Calculated properties

Formula, Space group, Case, Theory, Remark, Result
cadmium telluride, F-43m, "APB on (110), electron-doped to 2×10²⁰ free carriers/cm³, after lateral sliding from ideal registry", PBEsol on r²SCAN geometries, not checked against measurements, fault energy 866 mJ/m²
B33 nitinol, -, a < c < b, RPBE + Boltzmann transport with electron-phonon scattering, the same calculation in r2SCAN missed its lab check, "phonon-limited resistivity at 295 K (along a) 31.9 μΩ cm; phonon-limited resistivity at 295 K (along b) 41.5 μΩ cm; phonon-limited resistivity at 295 K (along c) 37.9 μΩ cm; phonon-limited resistivity at 295 K (from the conductivity's mean over directions) 36.7 μΩ cm; electron mean free path at 295 K, as ρλ over the phonon-limited resistivity 5.48 nm"
C-type yttrium oxide, -, "Pd on the Y site, substitutional 8a site bonded to 6 O, mean bond length at the site 2.28 Å, chemical-potential limit that minimises the formation energy, μ_Pd − μ_Pd(elemental) = -0.11 eV, μ_Y − μ_Y(elemental) = -8.04 eV", r²SCAN with HSE06 band edges, the defect may not keep this charge in a larger cell; not checked against measurements, formation energy with Fermi level at valence band top (charge +2) -0.61 eV
gas-phase reaction Zn(acac)2 + HF → ZnF(acac) + Hacac, -, acac: acetylacetonato, CCSD(T)//PBE0-D3(BJ), not checked against measurements; the saddle lies below the separated products; the barrier from the reactants' complex may be much higher, "activation enthalpy at 298 K (one step, from separated reactants) 11.0 kJ/mol"
zincblende indium antimonide, -, Ni on the In site, r²SCAN+rVV10 with HSE06 band edges, "an unsure finite-size correction; spin-orbit coupling matters here, and is left out; less sure for a partly filled d or f shell; this method missed its lab check", transition level above valence band (0/-1) 0.09 eV; transition level below conduction band (0/-1) 0.27 eV
low-density a-InGaZnO4 model with ρ = 4.75 g·cm⁻³, -, "O atom (bonded to 1 In and 2 Ga; 2.92 Å from the defect) at an O vacancy (charge 0; the missing O was bonded to 3 In; nearest metals In at 1.8 Å, In at 1.9 Å, In at 2.3 Å, Ga at 3.2 Å and Zn at 3.6 Å)", r2SCAN, such values missed their lab check; a learned potential made the glass, quadrupole coupling C_Q of ¹⁷O 6.05 MHz; field-gradient asymmetry η 0.06
SiCl2 adsorbed on Si-terminated PtSi(011) (axes b < a < c), -, -, RPBE//rev-vdW-DF2, the same calculation in rev-vdW-DF2 missed its lab check on binding energies, harmonic free energy of adsorption at 10 Pa (200 °C) -0.07 eV; harmonic free energy of adsorption at 10 Pa (300 °C) 0.19 eV; harmonic free energy of adsorption at 10 Pa (400 °C) 0.45 eV
gas-phase EI fragmentation pathway COCl2 + e⁻ → ClCO + Cl⁺ + 2e⁻, -, -, ωB97M-V//ωB97X-D3(BJ), not checked against measurements, thermochemical threshold energy at 0 K 16.28 eV
the gas-phase dissociation Ta(O)Me3⁺ → Ta(O)Me2⁺ + CH3, -, -, ωB97M-V//ωB97X-D3(BJ), not checked against measurements, dissociation energy at 0 K 1.24 eV
cubic diamond (carbon), -, "substitutional Mg, charge state +1, 3 unpaired electrons, free-carrier scattering neglected, defect concentration 1 × 10²⁰ cm⁻³", HSE06 (partly with r²SCAN force constants) + T-matrix and Boltzmann transport, "the same calculation in r2SCAN missed its lab check on dopants that give free carriers; leaves out scattering by the defect's spin or reorientation; from a small supercell, whose images affect the defect strongly", mean phonon-defect scattering rate from the mass change alone (4 THz) 0.045 ns⁻¹; mean phonon-defect scattering rate from the mass change alone (6 THz) 0.26 ns⁻¹; mean phonon-defect scattering rate from the mass change alone (8 THz) 0.97 ns⁻¹; mean phonon-defect scattering rate from the mass change alone (12 THz) 9.3 ns⁻¹; mean phonon-defect scattering rate from the mass change alone (16 THz) 61 ns⁻¹; mean phonon-defect scattering rate from the mass change alone (24 THz) 48 ns⁻¹
diamond cubic Si, Fd-3m, "Al on Si's site next to Al on Si's site, charge -1, spin 1/2, about D3d symmetry, nucleus: Si with 4 Si at 2.35 to 2.36 Å, 3.74 Å from the atom with the most spin, mean of 6 alike", HSE06, -, net spin on the atom (in its Voronoi cell) 0.026 electrons; net s spin on the atom (in its PAW sphere) 0.002 electrons; net p spin on the atom (in its PAW sphere) 0.010 electrons; net d spin on the atom (in its PAW sphere) 0.001 electrons
gas-phase reaction Si(CH3)3(N(CH3)2) + HOSiH2OSiH2OH → Si(CH3)3(OSiH2OSiH2OH) + HN(CH3)2, -, second reactant: a molecular model of a pair of neighbouring silanols; surface modeled: silica, ωB97X-D3(BJ), -, Si-N distance (reacting bond in the first reactant) 1.74 Å; Si-N Mayer bond order (reacting bond in the first reactant) 1.07; Hirshfeld charge on the Si in the first reactant 0.41 e; H-O distance (shorter reacting bond in the second reactant) 0.96 Å; H-O Mayer bond order (shorter reacting bond in the second reactant) 0.94; H-O distance (longer reacting bond in the second reactant) 0.97 Å